Relaxed structures from a DFT study of WOF4 adsorbed on Si-terminated tetragonal WSi2(112) precovered with 14.5 F per nm²

They can include metastable forms and reference structures, such as a clean host or a free molecule. Learned potentials proposed many of the starting structures, and made any amorphous part.

A slab (F22OSi60W25), relaxed in rev-vdW-DF2 with the first 48 atoms held:
108
Lattice="12.8777 0 0 -3.2607 9.6582 0 0 0 27.5" pbc="T T F"
Si 3.079 3.092 6
Si 9.518 3.092 6
Si -0.154 6.311 6
Si 6.285 6.311 6
Si 3.051 9.531 6
Si 9.49 9.531 6
Si 5.51 2.3 6.67
Si 11.949 2.3 6.67
Si 2.276 5.519 6.67
Si 8.715 5.519 6.67
Si -0.957 8.739 6.67
Si 5.482 8.739 6.67
W 1.479 1.485 7.322
W 7.918 1.485 7.322
W 4.685 4.705 7.322
W 11.124 4.705 7.322
W 1.451 7.924 7.322
W 7.89 7.924 7.322
Si 3.887 0.671 7.973
Si 10.326 0.671 7.973
Si 0.654 3.89 7.973
Si 7.093 3.89 7.973
Si 3.86 7.109 7.973
Si 10.299 7.109 7.973
Si 3.085 3.098 8.643
Si 9.524 3.098 8.643
Si -0.148 6.317 8.643
Si 6.29 6.317 8.643
Si 3.057 9.537 8.643
Si 9.496 9.537 8.643
W 5.493 2.283 9.294
W 11.932 2.283 9.294
W 2.26 5.503 9.294
W 8.699 5.503 9.294
W -0.973 8.722 9.294
W 5.465 8.722 9.294
Si 1.462 1.468 9.946
Si 7.901 1.468 9.946
Si 4.668 4.688 9.946
Si 11.107 4.688 9.946
Si 1.435 7.907 9.946
Si 7.874 7.907 9.946
Si 3.893 0.676 10.616
Si 10.332 0.676 10.616
Si 0.66 3.896 10.616
Si 7.099 3.896 10.616
Si 3.866 7.115 10.616
Si 10.304 7.115 10.616
W 3.063 3.078 11.2
W 9.504 3.062 11.219
W 6.271 6.296 11.25
W 3.045 9.535 11.233
W 9.481 9.512 11.245
W -0.176 6.32 11.285
Si 11.978 2.228 12.03
Si 5.5 2.295 11.984
Si 2.27 5.508 11.966
Si 8.665 5.483 11.988
Si 5.441 8.701 12.005
Si -1.026 8.759 12.051
Si 1.521 1.526 12.546
Si 7.835 7.909 12.519
Si 1.469 7.983 12.543
Si 7.887 1.503 12.656
Si 4.616 4.618 12.747
Si 11.009 4.588 12.652
W 3.832 7.122 13.127
W 3.961 0.723 13.189
W 10.345 0.693 13.201
W 0.734 3.948 13.222
W 7.135 3.925 13.229
W 10.279 7.173 13.245
Si 3.103 3.026 13.766
Si 9.5 3.071 13.795
Si -0.411 6.056 13.764
Si 3.099 9.448 13.805
Si 6.024 6.183 13.865
Si 8.752 8.871 14.467
Si 8.608 0.154 14.971
F 2.742 6.415 15.028
F 2.642 0.055 15.058
Si 11.553 1.742 15.084
F -0.338 3.103 15.055
F 9.425 6.038 15.078
Si -1.27 8.19 15.092
F 6.056 2.844 15.227
F 0.275 7.475 15.199
Si 1.904 4.985 15.303
F 0.079 0.742 15.388
Si 5.015 1.559 15.402
Si 8.177 4.94 15.382
F 8.316 8.361 15.93
F 5.422 8.537 15.943
F 8.304 1.34 16.018
F 3.041 4.355 16.288
F 7.227 5.818 16.335
F 5.796 0.514 16.356
F 0.811 5.293 16.433
F 3.905 2.021 16.456
F 8.904 4 16.456
F 11.016 1.868 16.571
F -1.748 8.054 16.597
F 4.601 6.356 17.497
F 5.492 3.98 17.845
W 4.165 4.989 18.691
F 2.484 5.787 18.799
F 3.322 3.381 19.092
O 4.902 5.448 20.137

A slab (F22OSi60W25), relaxed in rev-vdW-DF2 with the first 48 atoms held:
108
Lattice="12.8777 0 0 -3.2607 9.6582 0 0 0 27.5" pbc="T T F"
Si 3.079 3.092 6
Si 9.518 3.092 6
Si -0.154 6.311 6
Si 6.285 6.311 6
Si 3.051 9.531 6
Si 9.49 9.531 6
Si 5.51 2.3 6.67
Si 11.949 2.3 6.67
Si 2.276 5.519 6.67
Si 8.715 5.519 6.67
Si -0.957 8.739 6.67
Si 5.482 8.739 6.67
W 1.479 1.485 7.322
W 7.918 1.485 7.322
W 4.685 4.705 7.322
W 11.124 4.705 7.322
W 1.451 7.924 7.322
W 7.89 7.924 7.322
Si 3.887 0.671 7.973
Si 10.326 0.671 7.973
Si 0.654 3.89 7.973
Si 7.093 3.89 7.973
Si 3.86 7.109 7.973
Si 10.299 7.109 7.973
Si 3.085 3.098 8.643
Si 9.524 3.098 8.643
Si -0.148 6.317 8.643
Si 6.29 6.317 8.643
Si 3.057 9.537 8.643
Si 9.496 9.537 8.643
W 5.493 2.283 9.294
W 11.932 2.283 9.294
W 2.26 5.503 9.294
W 8.699 5.503 9.294
W -0.973 8.722 9.294
W 5.465 8.722 9.294
Si 1.462 1.468 9.946
Si 7.901 1.468 9.946
Si 4.668 4.688 9.946
Si 11.107 4.688 9.946
Si 1.435 7.907 9.946
Si 7.874 7.907 9.946
Si 3.893 0.676 10.616
Si 10.332 0.676 10.616
Si 0.66 3.896 10.616
Si 7.099 3.896 10.616
Si 3.866 7.115 10.616
Si 10.304 7.115 10.616
W 9.498 3.061 11.23
W 6.271 6.299 11.232
W 3.033 9.532 11.244
W 9.478 9.506 11.245
W 3.074 3.093 11.288
W -0.172 6.309 11.308
Si 11.931 2.233 12.006
Si 5.503 2.283 12.014
Si 2.264 5.52 11.985
Si 8.661 5.484 11.986
Si 5.443 8.703 11.99
Si -1.019 8.716 12.051
Si 1.427 1.429 12.489
Si 4.719 4.701 12.53
Si 7.828 7.905 12.519
Si 1.469 7.967 12.563
Si 7.895 1.506 12.657
Si 10.991 4.597 12.661
W 3.852 7.128 13.124
W 3.957 0.708 13.219
W 10.332 0.68 13.2
W 0.716 3.945 13.222
W 7.136 3.928 13.226
W 10.264 7.163 13.262
Si 2.832 2.777 13.798
Si 9.508 3.07 13.816
Si -0.437 6.041 13.81
Si 3.118 9.455 13.806
Si 6.029 6.171 13.866
Si 8.734 8.87 14.475
Si 8.605 0.138 14.984
Si 11.548 1.742 15.057
F -0.338 3.101 15.059
Si 2.087 5.002 15.058
F 9.322 6.04 15.104
F 2.784 6.518 15.07
F -0.503 9.576 15.091
F 3.578 4.236 15.237
Si -1.316 8.132 15.15
F 6.025 2.817 15.285
F 0.163 7.238 15.35
F 0.087 0.731 15.357
Si 4.996 1.532 15.447
Si 8.122 4.899 15.4
F 8.285 8.368 15.937
F 8.294 1.322 16.039
F 5.396 8.52 15.964
F 5.745 0.47 16.404
F 7.094 5.674 16.368
F 11.008 1.826 16.546
F 3.898 2.046 16.503
F 8.903 4.028 16.538
F 1.497 4.903 16.528
F -1.803 8.143 16.657
F -1.465 5.263 16.99
F 9.341 6.402 18.004
W 10.504 5.092 18.633
F 11.219 3.38 18.718
F 9.086 4.452 19.644
O -1.417 5.948 19.727

A slab (F22OSi60W25), relaxed in rev-vdW-DF2 with the first 48 atoms held:
108
Lattice="12.8777 0 0 -3.2607 9.6582 0 0 0 27.5" pbc="T T F"
Si 3.079 3.092 6
Si 9.518 3.092 6
Si -0.154 6.311 6
Si 6.285 6.311 6
Si 3.051 9.531 6
Si 9.49 9.531 6
Si 5.51 2.3 6.67
Si 11.949 2.3 6.67
Si 2.276 5.519 6.67
Si 8.715 5.519 6.67
Si -0.957 8.739 6.67
Si 5.482 8.739 6.67
W 1.479 1.485 7.322
W 7.918 1.485 7.322
W 4.685 4.705 7.322
W 11.124 4.705 7.322
W 1.451 7.924 7.322
W 7.89 7.924 7.322
Si 3.887 0.671 7.973
Si 10.326 0.671 7.973
Si 0.654 3.89 7.973
Si 7.093 3.89 7.973
Si 3.86 7.109 7.973
Si 10.299 7.109 7.973
Si 3.085 3.098 8.643
Si 9.524 3.098 8.643
Si -0.148 6.317 8.643
Si 6.29 6.317 8.643
Si 3.057 9.537 8.643
Si 9.496 9.537 8.643
W 5.493 2.283 9.294
W 11.932 2.283 9.294
W 2.26 5.503 9.294
W 8.699 5.503 9.294
W -0.973 8.722 9.294
W 5.465 8.722 9.294
Si 1.462 1.468 9.946
Si 7.901 1.468 9.946
Si 4.668 4.688 9.946
Si 11.107 4.688 9.946
Si 1.435 7.907 9.946
Si 7.874 7.907 9.946
Si 3.893 0.676 10.616
Si 10.332 0.676 10.616
Si 0.66 3.896 10.616
Si 7.099 3.896 10.616
Si 3.866 7.115 10.616
Si 10.304 7.115 10.616
W 9.499 3.06 11.228
W 6.27 6.299 11.233
W 3.034 9.532 11.244
W 9.478 9.506 11.245
W 3.073 3.093 11.287
W -0.172 6.309 11.308
Si 11.931 2.233 12.007
Si 5.502 2.282 12.013
Si 2.263 5.52 11.984
Si 8.661 5.483 11.984
Si 5.444 8.703 11.991
Si -1.019 8.716 12.052
Si 1.426 1.429 12.489
Si 4.717 4.7 12.53
Si 7.827 7.904 12.516
Si 1.469 7.967 12.562
Si 7.895 1.506 12.657
Si 10.99 4.595 12.662
W 3.852 7.128 13.123
W 3.957 0.708 13.219
W 10.334 0.68 13.205
W 0.716 3.946 13.223
W 7.136 3.927 13.223
W 10.264 7.163 13.262
Si 2.83 2.776 13.797
Si 9.505 3.068 13.812
Si -0.439 6.04 13.81
Si 3.118 9.455 13.805
Si 6.027 6.166 13.868
Si 8.724 8.858 14.478
Si 8.602 0.131 14.983
Si 11.552 1.738 15.069
F -0.337 3.099 15.055
Si 2.091 5.004 15.059
F 9.324 6.037 15.103
F 2.781 6.523 15.068
Si -1.316 8.136 15.144
F -0.521 9.589 15.098
F 3.582 4.245 15.247
F 6.026 2.814 15.284
F 0.175 7.262 15.337
F 0.076 0.738 15.393
Si 4.995 1.532 15.447
Si 8.133 4.888 15.399
F 8.283 8.356 15.944
F 8.288 1.306 16.045
F 5.395 8.508 15.958
F 5.739 0.468 16.405
F 7.125 5.665 16.386
F 3.898 2.05 16.503
F 8.913 3.979 16.493
F 1.499 4.91 16.53
F 10.994 1.855 16.552
F -1.389 5.27 16.736
F -1.804 8.124 16.654
F 9.541 6.192 18.128
F -0.912 3.534 18.53
W 11.003 5.124 18.551
O -0.844 6.186 19.358
F 9.951 4.362 19.874

A slab (F22OSi60W25), relaxed in rev-vdW-DF2 with the first 48 atoms held:
108
Lattice="12.8777 0 0 -3.2607 9.6582 0 0 0 27.5" pbc="T T F"
Si 3.079 3.092 6
Si 9.518 3.092 6
Si -0.154 6.311 6
Si 6.285 6.311 6
Si 3.051 9.531 6
Si 9.49 9.531 6
Si 5.51 2.3 6.67
Si 11.949 2.3 6.67
Si 2.276 5.519 6.67
Si 8.715 5.519 6.67
Si -0.957 8.739 6.67
Si 5.482 8.739 6.67
W 1.479 1.485 7.322
W 7.918 1.485 7.322
W 4.685 4.705 7.322
W 11.124 4.705 7.322
W 1.451 7.924 7.322
W 7.89 7.924 7.322
Si 3.887 0.671 7.973
Si 10.326 0.671 7.973
Si 0.654 3.89 7.973
Si 7.093 3.89 7.973
Si 3.86 7.109 7.973
Si 10.299 7.109 7.973
Si 3.085 3.098 8.643
Si 9.524 3.098 8.643
Si -0.148 6.317 8.643
Si 6.29 6.317 8.643
Si 3.057 9.537 8.643
Si 9.496 9.537 8.643
W 5.493 2.283 9.294
W 11.932 2.283 9.294
W 2.26 5.503 9.294
W 8.699 5.503 9.294
W -0.973 8.722 9.294
W 5.465 8.722 9.294
Si 1.462 1.468 9.946
Si 7.901 1.468 9.946
Si 4.668 4.688 9.946
Si 11.107 4.688 9.946
Si 1.435 7.907 9.946
Si 7.874 7.907 9.946
Si 3.893 0.676 10.616
Si 10.332 0.676 10.616
Si 0.66 3.896 10.616
Si 7.099 3.896 10.616
Si 3.866 7.115 10.616
Si 10.304 7.115 10.616
W 9.498 3.074 11.22
W -0.186 6.288 11.219
W 6.282 6.303 11.239
W 3.035 9.53 11.248
W 9.477 9.511 11.231
W 3.078 3.095 11.292
Si 5.498 2.279 12.027
Si 11.933 2.256 12.004
Si 2.256 5.536 11.963
Si 8.701 5.497 12.014
Si -1.011 8.714 12.047
Si 5.449 8.707 11.997
Si 1.437 1.435 12.504
Si 4.716 4.701 12.513
Si 7.861 7.922 12.515
Si 7.895 1.509 12.668
Si 11.084 4.698 12.723
Si 1.406 7.903 12.743
W 3.862 7.124 13.128
W 3.941 0.712 13.233
W 10.338 0.702 13.189
W 0.702 3.938 13.17
W 7.149 3.941 13.229
W 10.297 7.184 13.279
Si -0.147 6.312 13.736
Si 2.834 2.811 13.829
Si 9.54 3.116 13.772
Si 3.121 9.463 13.807
Si 6.011 6.142 13.872
Si 8.766 8.9 14.469
Si 8.62 0.143 14.98
F -0.361 3.164 15.028
Si 1.991 5.052 14.994
Si 11.546 1.787 15.051
F 3.498 4.132 15.113
F 9.406 6.038 15.146
F 2.861 6.468 15.093
F -0.336 9.345 15.135
F 6.037 2.843 15.238
F 0.091 0.795 15.293
Si 5.009 1.55 15.446
Si 8.178 4.91 15.406
Si -1.341 8.038 15.419
F 8.213 8.408 15.899
F 5.392 8.509 15.937
F 8.323 1.318 16.04
F -0.343 7.069 16.31
F 5.8 0.515 16.391
F 7.179 5.736 16.361
F 3.938 2.087 16.512
F 8.906 3.968 16.477
F 1.474 4.857 16.476
F 11.046 1.88 16.553
F -2.191 8.558 16.663
F 2.122 7.446 17.798
F 0.32 9.232 18.11
W 0.65 7.591 18.94
F 0.625 5.732 18.986
F -1.179 7.513 19.268
O 1.322 8.022 20.426

A slab (F18Si60W24), relaxed in rev-vdW-DF2 with the first 48 atoms held:
102
Lattice="12.8777 0 0 -3.2607 9.6582 0 0 0 27.5" pbc="T T F"
Si 3.079 3.092 6
Si 9.518 3.092 6
Si -0.154 6.311 6
Si 6.285 6.311 6
Si 3.051 9.531 6
Si 9.49 9.531 6
Si 5.51 2.3 6.67
Si 11.949 2.3 6.67
Si 2.276 5.519 6.67
Si 8.715 5.519 6.67
Si -0.957 8.739 6.67
Si 5.482 8.739 6.67
W 1.479 1.485 7.322
W 7.918 1.485 7.322
W 4.685 4.705 7.322
W 11.124 4.705 7.322
W 1.451 7.924 7.322
W 7.89 7.924 7.322
Si 3.887 0.671 7.973
Si 10.326 0.671 7.973
Si 0.654 3.89 7.973
Si 7.093 3.89 7.973
Si 3.86 7.109 7.973
Si 10.299 7.109 7.973
Si 3.085 3.098 8.643
Si 9.524 3.098 8.643
Si -0.148 6.317 8.643
Si 6.29 6.317 8.643
Si 3.057 9.537 8.643
Si 9.496 9.537 8.643
W 5.493 2.283 9.294
W 11.932 2.283 9.294
W 2.26 5.503 9.294
W 8.699 5.503 9.294
W -0.973 8.722 9.294
W 5.465 8.722 9.294
Si 1.462 1.468 9.946
Si 7.901 1.468 9.946
Si 4.668 4.688 9.946
Si 11.107 4.688 9.946
Si 1.435 7.907 9.946
Si 7.874 7.907 9.946
Si 3.893 0.676 10.616
Si 10.332 0.676 10.616
Si 0.66 3.896 10.616
Si 7.099 3.896 10.616
Si 3.866 7.115 10.616
Si 10.304 7.115 10.616
W 9.499 3.06 11.227
W 6.27 6.3 11.235
W 3.034 9.532 11.244
W 9.478 9.506 11.246
W 3.073 3.092 11.287
W -0.171 6.309 11.303
Si 11.93 2.234 12.007
Si 5.501 2.281 12.015
Si 2.265 5.519 11.982
Si 8.662 5.484 11.984
Si 5.444 8.704 11.993
Si -1.018 8.717 12.051
Si 1.425 1.427 12.491
Si 4.714 4.698 12.532
Si 7.828 7.905 12.517
Si 1.47 7.968 12.562
Si 7.895 1.508 12.658
Si 10.99 4.593 12.664
W 3.851 7.129 13.123
W 3.959 0.706 13.222
W 10.336 0.683 13.209
W 0.717 3.946 13.219
W 7.136 3.93 13.223
W 10.265 7.163 13.256
Si 2.825 2.769 13.799
Si 9.501 3.07 13.814
Si -0.429 6.048 13.794
Si 3.121 9.458 13.806
Si 6.021 6.163 13.87
Si 8.733 8.865 14.472
Si 8.607 0.128 14.986
Si 11.551 1.744 15.08
F -0.345 3.113 15.057
Si 2.091 5.009 15.057
F 9.369 6.028 15.109
F 2.773 6.532 15.068
F -0.53 9.57 15.133
Si -1.323 8.12 15.151
F 6.029 2.817 15.279
F 3.575 4.262 15.279
F 0.165 7.234 15.344
F 0.086 0.746 15.381
Si 4.998 1.534 15.448
Si 8.144 4.904 15.399
F 8.295 8.365 15.941
F 8.293 1.301 16.048
F 5.401 8.502 15.957
F 5.745 0.471 16.405
F 7.155 5.733 16.365
F 3.906 2.054 16.507
F 8.885 3.98 16.481
F 1.455 4.923 16.511
F 11.024 1.865 16.573
F -1.828 8.031 16.652
